Calculated properties

Na2PtSe2 in Cmc21 by HISS => computed maximum gap around the Fermi energy 2.302 eV, computed HOMO-LUMO gap 2.302 eV
Au4Al in I4/m, neutral Al(Au), Au-rich environment, 25 atoms per supercell by WC (remark: doubtful: it includes the strain energy of another functional's geometry) => formation energy E_f 0.73 eV
TaSn3S8 in P2/m, Cl(S) (site 1 of 4), 1 of 16 replaced by optB88-vdW (remark: doubtful: it includes the strain energy of another functional's geometry) => energy of substitution -0.48 eV
VAu3 in P6_3/mmc by PBEsol+SOC (remark: not the ground state) => electronic density of states near the Fermi level (within about 0.2 eV) 1.118 states/eV per atom, largest single-site spin moment (m_max) 2.145 μB, largest magnitude of the atomic orbital moment μL 0.092 μB
LaCu2InGe(100) in P4/nmm, film thickness 6.4 Å by r2SCAN meta-GGA => surface formation energy 1.25 J/m2
Sc2Ti2BiSb in I4mm, neutral Sb-on-Ti antisite, 30-atom cell by HSE06 hybrid DFT => electronic density of states near the Fermi level (within about 0.4 eV) 0.720 states/eV per atom
Li4IrO5 in I4/m by SevenNet-0 (machine-learned potential) (remark: doubtful: it relaxed to a cell whose proportions differ from the given one's by over 8%) => G_Hill 23.60 GPa, E_Hill 61.54 GPa, elastic modulus C11 58.59 GPa, elastic modulus C12 35.02 GPa, elastic modulus C13 79.69 GPa, elastic modulus C33 173.4 GPa
GeAs2Te4 in R-3m, tellurium-site vanadium (3-fold site), 1 of 16 replaced by PBEsol+SOC (remark: doubtful: the moment doesn't fit the electron count, so bands are partly filled on this k-mesh) => net spin magnetisation per cell 2.112 μB, largest single-site spin moment (m_max) 2.031 μB, largest magnitude of the atomic orbital moment μL 0.066 μB
Sr2PdNi3As4 in P-4m2 by mTASK => electronic density of states near the Fermi level (within about 0.4 eV) 0.541 states/eV per atom
InGaSe3 in Cc, neutral Ga(In), 30-atom cell, chemical potentials of the pure elements by PET-OMat-S (machine-learned potential) => formation energy E_f -0.09 eV
LiFePb2O6 in C2/c by r2SCAN meta-GGA (remark: not the ground state) => lattice parameter along the a axis 11.63 Å, unit cell dimension b 7.978 Å, lattice constant c 6.145 Å, mass density 7.194 g/cm^3, mean distance to the closest neighbouring atom 1.988 Å, angle between the a and c axes of the conventional cell 111.9 °
Hf5TiCuTe2 in Amm2 by r2SCAN+SOC (remark: doubtful: it includes the strain energy of another functional's geometry) => ΔH_mix relative to Hf6CuTe2 (P-62m) and Ti6CuTe2 (P-62m) 20.92 meV atom⁻¹
Sc8SnSb5 in I-4, Bi substituting for Sb (site 1 of 2), 1 in 10 by r2SCAN meta-GGA => lattice parameter along the a axis 8.726 Å, lattice constant c 8.683 Å, ⟨d⟩ from the doped site to its 8 NNs 3.064 Å, ΔV/V (per-atom volumes) 0.585 %
TeO2 in C2/c by rVV10 => computed maximum gap around the Fermi energy 2.329 eV, computed HOMO-LUMO gap 2.329 eV [measured: TeO2 (P41212): optical gap = 3.5 eV]
Zr3Si3N8 in R3, Ge(N) (next to 3 Zr), 1 of 16 replaced by DFT-LDA => net spin magnetisation per cell 0.964 μB, largest single-site spin moment (m_max) 0.112 μB
La2Au3Zn6 in P31m, neutral V(La), 33-atom supercell by BEEF-vdW => electronic density of states near the Fermi level (within about 0.4 eV) 0.574 states/eV per atom
tetragonal GeP(110), film thickness 5.0 Å by BEEF-vdW (remark: doubtful) => electronic density of states near the Fermi level (within about 0.2 eV) 0.476 states/eV per atom
TiPtAuCu(100) in I-4m2, film thickness 11.7 Å by PET-MAD-S 1.6 (machine-learned potential) => surface formation energy 1.88 J/m2
SnZnS2 in P6_3mc, two-dimensional crystal, 1-layer by MS0 => computed minimum direct band gap 1.413 eV
TbIrSi3 in I4mm, Ga(Si) (5-fold site), 1 of 15 replaced by r2SCAN meta-GGA => electronic density of states near the Fermi level (within about 0.4 eV) 0.559 states/eV per atom, near-EF spin polarization -54.28 %, net spin magnetisation per cell 29.52 μB, largest single-site spin moment (m_max) 5.949 μB
Cs2LiAlCl6 in P-3m1, Sn substituting for Al, 16.7% Sn by HSE06 hybrid DFT => computed maximum gap around the Fermi energy 2.816 eV, computed HOMO-LUMO gap 1.056 eV, net spin magnetisation per cell 1 μB, largest single-site spin moment (m_max) 0.310 μB
SrAg2In5, (010)-cut slab, ~12 Å thick, indexed on the ordered crystal's axes, outermost In replaced by Pb by r2SCAN meta-GGA => electronic density of states near the Fermi level (within about 0.2 eV) 0.412 states/eV per atom
MgPtPdAg in Pmmm, neutral Pd(Pt), 32-atom cell, chemical potentials of the pure elements by r2SCAN meta-GGA => formation energy E_f 0.10 eV
ZrV4Ru5 in P4/mmm by r2SCAN+D3(BJ) => formation energy -0.36 eV atom⁻¹
CoMoAs2(10-10) in P6_3/mmc, film thickness 5.9 Å by r2SCAN meta-GGA => mean distance to the closest neighbouring atom 2.353 Å, slab thickness between the outermost nuclei 4.729 Å, min. internuclear distance 2.259 Å
Pt3Cu2Al10 in C2/m, neutral Pt(Al) (site 1 of 5), 45-atom supercell by r2SCAN meta-GGA => mean outward displacement of first-shell atoms from the defect site 0.005 Å, largest atomic shift in the host crystal 0.133 Å
Sc2SbTe(11-20) in P6_3/mmc, film thickness 6.1 Å by GGA-PBEsol => electronic density of states near the Fermi level (within about 0.2 eV) 0.685 states/eV per atom
MgCd2Zn3Se6 in Cm, neutral Zn(Cd) (site 1 of 2), 36-atom supercell by r2SCAN meta-GGA => mean outward displacement of first-shell atoms from the defect site -0.155 Å, largest atomic shift in the host crystal 0.177 Å
MgCdSSe in Pm by r2SCAN meta-GGA (remark: doubtful) => hole conductivity effective mass (directional harmonic mean) 0.725 m₀
RhCu4Al5(110) in P4/m, film thickness 9.3 Å by vdW-DF-C09 (remark: doubtful: it includes the strain energy of another functional's geometry) => surface formation energy 2.03 J/m2
TaW in Fd-3m by HISS => electronic density of states near the Fermi level (within about 0.2 eV) 0.615 states/eV per atom, average vF 7.542 10⁵ m/s
Ca2LaAg2Al7 in R-3m by r2SCAN meta-GGA => electronic density of states near the Fermi level (within about 0.4 eV) 0.383 states/eV per atom, ΔH_mix relative to Ca3Ag2Al7 (R-3m) and La3Ag2Al7 (R-3m) 0.279 meV atom⁻¹